Simulation summary

compound & case & theory & result \\
\hline
the reactant complex of the gas-phase ligand exchange MoH(O)2Cl + BH3 → MoH2(O)2 + BH2Cl & singlet & ωB97X-D3(BJ) & entropy at 298 K and 1 bar relative to the separated reactants -151.2 J/(mol K); Mo-B distance (additional bond between the two reactants) 2.40 Å; Mo-B Mayer bond order (additional bond between the two reactants) 0.26; O-B distance (additional bond between the two reactants) 1.43 Å; O-B Mayer bond order (additional bond between the two reactants) 0.95; total Hirshfeld charge on the first reactant's atoms 0.07 e \\
reactant-side complex (gas-phase ligand exchange, Ta(CH3)Cl4 + Al(CH3)3 → Ta(CH3)2Cl3 + Al(CH3)2Cl) & singlet & ωB97X-D3(BJ) & entropy at 298 K and 1 bar relative to the separated reactants -161.5 J/(mol K); total Hirshfeld charge on the first reactant's atoms 0.23 e \\